r²SCAN+rVV10 gives an Al atom (in AlCl2; bonded to 2 Cl, and to 3 Co of the surface) of the adsorbed product of the step AlCl3 → AlCl2* + Cl* on clean Co(0001) surface (θ = 1.19 nm⁻²) (remark: the product may have lower forms) a smallest bond length d(Al–Cl) of 2.09 Å, a largest bonded Al–Cl distance of 2.39 Å, a distance from Al to the nearest surface Co atom of 2.28 Å, a d_max(Al–Co_surf) of 2.76 Å and a z − z(top heavy atom of the adsorbate-free surface) of 2.0 Å.
r²SCAN+rVV10 predicts that an Al atom (bonded to 3 Cl, and to 3 O of the surface) of intact adsorbed Al2Cl6 on hydroxylated α-Al2O3(0001), with 15.3 bridging OH per nm² (coverage 0.73 per nm²) (remark: partly dissociated, with a bond stretched by over 18%) has a smallest bond length d(Al–Cl) of 2.19 Å, a largest bonded Al–Cl distance of 2.55 Å, a distance from Al to the nearest surface O atom of 1.91 Å, a d_max(Al–O_surf) of 2.01 Å and a z − z(top heavy atom of the adsorbate-free surface) of 1.4 Å.